{"formula": "ZrPdTe4", "sg": "P-3m1", "case": "neutral Te self-interstitial, 24-atom simulation cell, with respect to the elemental phases", "xc": "PET-OMat-S (machine-learned potential)", "remark": "doubtful: it includes the strain energy of another functional's geometry", "defect formation energy [eV]": 1.99}
{"formula": "YTa2Ni9", "sg": "R-3m", "case": "neutral Ta monovacancy, 36-atom simulation cell, with respect to the elemental phases", "xc": "PET-OMat-S (machine-learned potential)", "defect formation energy [eV]": 2.42}
{"formula": "LaIr2GeP", "sg": "P4/nmm", "case": "neutral P vacancy, 30-atom cell, from the pure elements", "xc": "HSE06", "remark": "doubtful: it includes the strain energy of another functional's geometry", "defect formation energy [eV]": 3.36}
{"formula": "SrZn3Ga", "sg": "I4mm", "case": "neutral Zn monovacancy (5-fold site), 25-atom simulation cell, with respect to the elemental phases", "xc": "HSE06", "remark": "doubtful: it includes the strain energy of another functional's geometry", "defect formation energy [eV]": 0.90}
{"formula": "MgScPd6", "sg": "P4/mmm", "case": "neutral Mg monovacancy, 32-atom simulation cell, with respect to the elemental phases", "xc": "r2SCAN+rVV10", "defect formation energy [eV]": 3.26}
{"formula": "MnI4", "sg": "P-1", "case": "neutral I monovacancy (1-fold site), 30-atom supercell, Mn-rich conditions", "xc": "SOGGA11", "remark": "doubtful: it includes the strain energy of another functional's geometry", "defect formation energy [eV]": -1.34}
{"formula": "MnAl2", "sg": "Fddd", "case": "neutral Al vacancy, 24-atom cell, Al-rich", "xc": "r2SCAN", "defect formation energy [eV]": 1.21}
{"formula": "Ba2Pd4GaSb3", "sg": "P-4m2", "case": "neutral Ga-on-Sb antisite (4-fold site), 30-atom cell, from the pure elements", "xc": "BEEF-vdW", "remark": "doubtful: it includes the strain energy of another functional's geometry", "defect formation energy [eV]": 0.14}
{"formula": "Hf2Pt2S3Se5", "case": "neutral Se monovacancy (site 3 of 3) in a sheet, 36-atom simulation cell, with respect to the elemental phases", "xc": "WC", "remark": "doubtful: it includes the strain energy of another functional's geometry", "defect formation energy [eV]": 1.53}
{"formula": "Sr2TiTaO6", "sg": "Fm-3m", "case": "neutral Ti-on-Ta antisite, 40-atom simulation cell, with respect to the elemental phases", "xc": "LDA", "remark": "doubtful: it includes the strain energy of another functional's geometry", "defect formation energy [eV]": -1.02}
{"formula": "V2Fe3Pt3", "sg": "Pmmm", "case": "neutral Pt-on-V antisite, 32-atom cell, from the pure elements", "xc": "BEEF-vdW", "remark": "doubtful: it includes the strain energy of another functional's geometry", "defect formation energy [eV]": 0.78}
{"formula": "In3P2As", "sg": "Pmm2", "case": "neutral In-on-As antisite, 24-atom simulation cell, with respect to the elemental phases", "xc": "LDA", "remark": "doubtful: it includes the strain energy of another functional's geometry", "defect formation energy [eV]": 1.91}